CaBi2S4 in Pnma by r²SCAN+rVV10 shifted to the HSE06 gap → refractive index at long wavelengths 3.02, electronic permittivity 9.09, refractive index at 589 nm 3.42, birefringence at long wavelengths 0.052, birefringence at 589 nm 0.020, onset of direct absorption at 1 per μm 2.45 eV
Li2CaPuF8 in I-4 by r²SCAN shifted to the HSE06 gap → refractive index at long wavelengths 1.52, electronic permittivity 2.32, refractive index at 589 nm 1.53, birefringence at long wavelengths 0.028, birefringence at 589 nm 0.030, Abbe number 64
C8H4O4Sn in C2 by r²SCAN+rVV10 shifted to the HSE06 gap → refractive index at long wavelengths 1.90, electronic permittivity 3.61, refractive index at 589 nm 1.97, birefringence at long wavelengths 0.215, birefringence at 589 nm 0.251, Abbe number 18
Mn3GeS7 in P1 by r²SCAN+rVV10 shifted to the HSE06 gap → refractive index at long wavelengths 3.16, electronic permittivity 9.98, refractive index at 589 nm 3.73, birefringence at long wavelengths 0.590, birefringence at 589 nm 1.153, onset of direct absorption at 1 per μm 1.34 eV